When RbCaAs (#129) is calculated with r²SCAN+rVV10, the elastic stiffness constant C<sub>11</sub> is 50.3 GPa, the elastic stiffness constant C<sub>12</sub> is 5.9 GPa, the elastic stiffness constant C<sub>13</sub> is 16.8 GPa, the elastic stiffness constant C<sub>33</sub> is 39.6 GPa, the elastic stiffness constant C<sub>44</sub> is 6.8 GPa and the elastic stiffness constant C<sub>66</sub> is 20.8 GPa.

When lanthanum aluminum germanide (#194) is calculated with DFT (r2SCAN), the DOS at the Fermi level is 0.25 per eV per atom.

When RbGe<sub>2</sub>SiP<sub>3</sub> (#26) is calculated with r²SCAN+rVV10, the occupation n_3p per P atom is 3.7 and the normalized first moment of the occupied P 3p projected density of states about the VBM is -3.01 eV.

When PbCuInCl<sub>6</sub> (#163) is calculated with r²SCAN+rVV10, the energy above the convex hull is 52 meV per atom, the atomisation energy per atom is 3.20 eV atom⁻¹, the density ρ is 4.39 g/cm^3 and the ΔH<sub>f</sub> (incl. SOC) is -1.192 eV atom⁻¹.